Computed values

1. diamond cubic silicon (space group Fd-3m), Mn(i), charge +1, spin 2, about C3v symmetry, nucleus: Si with 4 Si at 2.35 to 2.43 Å and 1 Mn at 2.78 Å, 2.78 Å from the atom with the most spin, mean of 3 alike: HSE06 (remark: the isotropic part lacks core polarization) ²⁹Si a_iso -2.67 MHz, anisotropic ²⁹Si hyperfine constant b (A∥ = a + 2b) -0.48 MHz
2. 4H-SiC (space group P63mc), As on Si's site next to interstitial O, 4H polytype, charge 0, spin 1/2, on the quasi-cubic site of Si, about C1 symmetry, nucleus: Si with 4 C at 1.88 to 1.89 Å, 2.73 Å from the atom with the most spin: r2SCAN on HSE06 geometries (remark: this charge is never the stable one; probably depends on the cell's size; rough, as it's sensitive to the k-mesh; the isotropic part lacks core polarization) ²⁹Si a_iso -24.0 MHz, anisotropic ²⁹Si hyperfine constant b (A∥ = a + 2b) -1.68 MHz